DFT results

Au₄CuMg₃ [P4/mmm] by r2SCAN meta-GGA => states at the Fermi level per eV per atom of its element (Cu 3d) 0.087, states at the Fermi level per eV per atom of its element (Au 5d) 0.051
Ga₂MnTa₆ [P-62m] by r2SCAN meta-GGA => elastic constant (C11) 320 GPa, elastic constant (C12) 120 GPa, elastic constant (C13) 182 GPa, elastic constant (C33) 268 GPa, elastic constant (C44) 120 GPa
SnNi₁₂Mn₃ [P4/mmm] by r2SCAN meta-GGA => resistivity times mean free path along worst axis 16.3 ×10⁻¹⁶ Ω m², spin polarisation of current 62 %
Cr₂P₃TeO₁₂ [Cc] by HSE06 hybrid DFT => calculated band gap 2.04 eV
C₈H₆N₄O₂ [P2₁/c] by r2SCAN+rVV10 => hole mass (along a) 0.97 m_e
Pb₂NaRb₃F₉ [P-3m1] by r2SCAN meta-GGA => field gradient Vzz (Na) 0.17 ×10²¹ V/m², field gradient's asymmetry (Na) 0.00, quadrupole coupling size (Na) 0.439 MHz, highest NQR line (Na) 0.219 MHz, field gradient Vzz (Pb) -3.81 ×10²¹ V/m², field gradient's asymmetry (Pb) 0.00
CoN2F2 [P-3m1] by r2SCAN+rVV10 => calculated band gap 2.02 eV
CuCs₂BrCl₃ [I4mm] by HSE06 hybrid DFT => sizes of the largest moments within atomic spheres (Cu) 0.69 μB
CoLaCsO₄ [P2₁/m] by r2SCAN+U shifted to the HSE06 gap => refractive index at 589 nm (at 44° from c) 1.93, refractive index at 589 nm (at 44° from b) 1.93, refractive index at 589 nm (nearly perpendicular to the bc plane) 2.08
CoMnCrO4 [P4122] by HSE06 hybrid DFT => calculated band gap 1.66 eV
Y2MgZrN [P4/mmm] by r2SCAN meta-GGA => nearest neighbours (Zr–N) 2.27 Å, nearest neighbours (Y–N) 2.43 Å, nearest neighbours (Y–Mg) 3.33 Å
AlTaB₄ [Immm] by r2SCAN meta-GGA => energy of formation -0.37 eV per atom
C₁₄H₁₄O₃S [P-1] by r2SCAN+rVV10 => hole mass (at 4° from a) 7.7 m_e
GaIr₂Sc₂ [Immm] by r2SCAN meta-GGA => interband ε2 (0.5 eV) 68, interband ε2 (0.75 eV) 38, interband ε2 (1 eV) 20, interband ε2 (1.25 eV) 18, interband ε2 (1.5 eV) 15, interband ε2 (2 eV) 12
BiP₂O₇ [P2₁] by r2SCAN meta-GGA => energy of formation -1.94 eV per atom
C₈H₇ClFNO [Cc] by r2SCAN+rVV10 => energy of formation -0.30 eV per atom
Rh₄Sm₃Ge₁₃ [Pm-3n] by r2SCAN meta-GGA => electrons per atom (filled shells, Ge 4p) 2.5, band centre from the Fermi level (filled shells, Ge 4p) -3.44 eV
RaCmF5 [C2/c] by r2SCAN meta-GGA => energy of formation -4.20 eV per atom
Cd₂SrO₃ [Immm] by r2SCAN meta-GGA => distance to the next valence band 0.01 eV
CuPt₆CaB₂ [P6/mmm] by r2SCAN meta-GGA => states at the Fermi level 0.30 per eV per atom
RhSrRa₂O₆ [Fm-3m] by r2SCAN meta-GGA => volume 16.0 Å³ per atom
HgKIBr₂ [P2₁/m] by r2SCAN+rVV10 => distance to the next valence band 0.00 eV
CsTlIrF6 [P312] by r2SCAN meta-GGA => energy of formation -2.11 eV per atom
BaHgO2 [P6322] by r2SCAN meta-GGA => distance to the next valence band 0.00 eV